Calculated properties

ordered In0.25Al0.75Sb (No. 160) by HSEsol => calculated band gap 1.4 eV
wurtzite InN, uniaxially strained by -0.75% along [1-100] by HSE06 => calculated lowest direct band-gap energy E_dir 0.486 eV [expt.: unstrained InN (P63mc): band gap 0.7 eV (approximate)]
BiCr3Li2O8 (No. 166) by PBE+U => unit-cell parameter a 6.027 Å, unit-cell edge length c 15.47 Å
SnAuNi2 (No. 131) by MACE-MPA-0 (machine-learned potential) => bulk modulus B 143 GPa